DFT results

1. half-Heusler BiFeNb: r2SCAN bulk modulus 159 GPa
2. tetragonal Os2La3N6 in I4/mmm: r2SCAN bulk modulus 205 GPa